NbZrSr2O6 (Fm-3m, No. 225) by r2SCAN (remark: metallic, and in good metals electrons carry most of the heat) => Pugh's ratio B/G 2.01, speed of longitudinal sound waves 7.31 km s⁻¹, transverse sound velocity 4.00 km s⁻¹, v_m 4.46 km s⁻¹, θ_D 555 K, κ_min 1.5 W/mK
Cu3Ni2Sc3 (P-62m, No. 189) by r2SCAN (remark: metallic, and in good metals electrons carry most of the heat) => Pugh's ratio B/G 3.30, speed of longitudinal sound waves 5.04 km s⁻¹, transverse sound velocity 2.34 km s⁻¹, v_m 2.64 km s⁻¹, θ_D 316 K, κ_min 0.87 W/mK
AgAuGa2O4 (P-6m2) by r2SCAN => Pugh's ratio B/G 3.22, speed of longitudinal sound waves 5.22 km s⁻¹, transverse sound velocity 2.44 km s⁻¹, v_m 2.75 km s⁻¹, θ_D 358 K, κ_min 1.1 W/mK
PdAg2O2 (C2/m, No. 12) by r2SCAN => Pugh's ratio B/G 4.64, speed of longitudinal sound waves 3.89 km s⁻¹, transverse sound velocity 1.59 km s⁻¹, v_m 1.80 km s⁻¹, θ_D 225 K, κ_min 0.69 W/mK
K2PtCl4 (P4/mmm) by r²SCAN+rVV10 => Pugh's ratio B/G 1.70, speed of longitudinal sound waves 2.98 km s⁻¹, transverse sound velocity 1.71 km s⁻¹, v_m 1.90 km s⁻¹, θ_D 186 K, κ_min 0.39 W/mK
AlNi4U (F-43m, No. 216) by r2SCAN (remark: metallic, and in good metals electrons carry most of the heat) => Pugh's ratio B/G 2.47, speed of longitudinal sound waves 5.09 km s⁻¹, transverse sound velocity 2.61 km s⁻¹, v_m 2.92 km s⁻¹, θ_D 367 K, κ_min 1.0 W/mK
Pd2SrGeSb (P4/nmm, No. 129) by r2SCAN (remark: metallic, and in good metals electrons carry most of the heat) => Pugh's ratio B/G 3.28, speed of longitudinal sound waves 4.02 km s⁻¹, transverse sound velocity 1.87 km s⁻¹, v_m 2.11 km s⁻¹, θ_D 226 K, κ_min 0.56 W/mK
Sr2InRhO5 (Cmc21) by r2SCAN => Pugh's ratio B/G 2.39, speed of longitudinal sound waves 4.89 km s⁻¹, transverse sound velocity 2.54 km s⁻¹, v_m 2.84 km s⁻¹, θ_D 351 K, κ_min 0.96 W/mK